DFT results

compound & space group & system & method & result \\
\hline
CuHgF$_5$ & #12 & substitutional Ag impurity at the Hg site, on 1 of 4 sublattice sites & r²SCAN+D3(BJ)-ATM & M$_{tot}$ per cell 1 μ_B; largest atomic spin magnetic moment 1.130 μ_B \\
Zn$_2$Ga & #139 & neutral Zn vacancy, 27-atom simulation cell, Ga-rich chemical potentials & SevenNet-0 (machine-learned potential) & formation energy E$_f$ 0.15 eV \\